Computed values

rhombohedral CoCuPt2 in R3m, #160 by r²SCAN → volume 14 Å³/atom